Simulation summary

Crystal, Space group, Theory, Remark, Result
Cd3O4Zn, "Cmmm, no. 65", DFT (r2SCAN), -, 11 component of the elastic stiffness tensor in Voigt notation 211 GPa; 12 component of the elastic stiffness tensor in Voigt notation 119 GPa; 13 component of the elastic stiffness tensor in Voigt notation 90.6 GPa; 22 component of the elastic stiffness tensor in Voigt notation 237 GPa; 23 component of the elastic stiffness tensor in Voigt notation 116 GPa; 33 component of the elastic stiffness tensor in Voigt notation 190 GPa
Co2Ga2HfIr2Mn, "P-4m2, no. 115", DFT (r2SCAN), -, 11 component of the elastic stiffness tensor in Voigt notation 324 GPa; 12 component of the elastic stiffness tensor in Voigt notation 97.2 GPa; 13 component of the elastic stiffness tensor in Voigt notation 171 GPa; 33 component of the elastic stiffness tensor in Voigt notation 266 GPa; 44 component of the elastic stiffness tensor in Voigt notation 120 GPa; 66 component of the elastic stiffness tensor in Voigt notation 52.1 GPa
Zr4Al, I4/m, DFT (r2SCAN), -, 16 component of the elastic stiffness tensor in Voigt notation -4.7 GPa
Sr4Zn, I4/m, DFT (r2SCAN), -, 11 component of the elastic stiffness tensor in Voigt notation 21.2 GPa; 12 component of the elastic stiffness tensor in Voigt notation 15.8 GPa; 13 component of the elastic stiffness tensor in Voigt notation 6.4 GPa; 33 component of the elastic stiffness tensor in Voigt notation 33.7 GPa; 44 component of the elastic stiffness tensor in Voigt notation 9.8 GPa; 66 component of the elastic stiffness tensor in Voigt notation 12.8 GPa
Cr2IrRh5, "Amm2, no. 38", DFT (r2SCAN), -, 44 component of the elastic stiffness tensor in Voigt notation 143 GPa; 55 component of the elastic stiffness tensor in Voigt notation 86.0 GPa; 66 component of the elastic stiffness tensor in Voigt notation 81.1 GPa
Fe2HfTa, "P4/mmm, no. 123", DFT (r2SCAN), -, 11 component of the elastic stiffness tensor in Voigt notation 334 GPa; 12 component of the elastic stiffness tensor in Voigt notation 108 GPa; 13 component of the elastic stiffness tensor in Voigt notation 118 GPa; 33 component of the elastic stiffness tensor in Voigt notation 306 GPa; 44 component of the elastic stiffness tensor in Voigt notation 61.6 GPa; 66 component of the elastic stiffness tensor in Voigt notation 65.4 GPa
Mg6NiAg5, Immm, DFT (r2SCAN), -, 44 component of the elastic stiffness tensor in Voigt notation 57.2 GPa; 55 component of the elastic stiffness tensor in Voigt notation 14.4 GPa; 66 component of the elastic stiffness tensor in Voigt notation 55.2 GPa
Fe6ScSn6, "P6/mmm, no. 191", DFT (r2SCAN), -, 11 component of the elastic stiffness tensor in Voigt notation 204 GPa; 12 component of the elastic stiffness tensor in Voigt notation 62.3 GPa; 13 component of the elastic stiffness tensor in Voigt notation 45.5 GPa; 33 component of the elastic stiffness tensor in Voigt notation 249 GPa; 44 component of the elastic stiffness tensor in Voigt notation 49.4 GPa
KLuW2O8, C2/c, DFT (r2SCAN), -, 11 component of the elastic stiffness tensor in Voigt notation 136 GPa; 12 component of the elastic stiffness tensor in Voigt notation 59.5 GPa; 13 component of the elastic stiffness tensor in Voigt notation 79.6 GPa; 22 component of the elastic stiffness tensor in Voigt notation 185 GPa; 23 component of the elastic stiffness tensor in Voigt notation 92.3 GPa; 33 component of the elastic stiffness tensor in Voigt notation 188 GPa
AgO6RuSr2, "R3, no. 146", DFT (r2SCAN), -, 15 component of the elastic stiffness tensor in Voigt notation -1.0 GPa
BaLaCoNbO6, P1, r2SCAN+U, -, 44 component of the elastic stiffness tensor in Voigt notation 79.5 GPa; 55 component of the elastic stiffness tensor in Voigt notation 77.2 GPa; 66 component of the elastic stiffness tensor in Voigt notation 51.0 GPa; 14 component of the elastic stiffness tensor in Voigt notation 0.5 GPa; 15 component of the elastic stiffness tensor in Voigt notation -1.0 GPa; 16 component of the elastic stiffness tensor in Voigt notation 1.8 GPa
GaTa6W5, "Immm, no. 71", DFT (r2SCAN), -, 44 component of the elastic stiffness tensor in Voigt notation 97.7 GPa; 55 component of the elastic stiffness tensor in Voigt notation 93.2 GPa; 66 component of the elastic stiffness tensor in Voigt notation 89.7 GPa
AlMn2Ru, "F-43m, no. 216", DFT (r2SCAN), -, 11 component of the elastic stiffness tensor in Voigt notation 194 GPa; 12 component of the elastic stiffness tensor in Voigt notation 124 GPa; 44 component of the elastic stiffness tensor in Voigt notation 135 GPa
Ga3Al, Cmmm, DFT (r2SCAN), elastically unstable, 11 component of the elastic stiffness tensor in Voigt notation 71.7 GPa; 12 component of the elastic stiffness tensor in Voigt notation 62.1 GPa; 13 component of the elastic stiffness tensor in Voigt notation 61.1 GPa; 22 component of the elastic stiffness tensor in Voigt notation 70.3 GPa; 23 component of the elastic stiffness tensor in Voigt notation 62.8 GPa; 33 component of the elastic stiffness tensor in Voigt notation 70.8 GPa
Al2Rh3Zn, "P4/mmm, no. 123", DFT (r2SCAN), -, 11 component of the elastic stiffness tensor in Voigt notation 349 GPa; 12 component of the elastic stiffness tensor in Voigt notation 141 GPa; 13 component of the elastic stiffness tensor in Voigt notation 142 GPa; 33 component of the elastic stiffness tensor in Voigt notation 334 GPa; 44 component of the elastic stiffness tensor in Voigt notation 120 GPa; 66 component of the elastic stiffness tensor in Voigt notation 119 GPa
NiPt4Si3Sr2, "P-4m2, no. 115", DFT (r2SCAN), -, 11 component of the elastic stiffness tensor in Voigt notation 179 GPa; 12 component of the elastic stiffness tensor in Voigt notation 88.0 GPa; 13 component of the elastic stiffness tensor in Voigt notation 114 GPa; 33 component of the elastic stiffness tensor in Voigt notation 185 GPa; 44 component of the elastic stiffness tensor in Voigt notation 53.7 GPa; 66 component of the elastic stiffness tensor in Voigt notation 15.5 GPa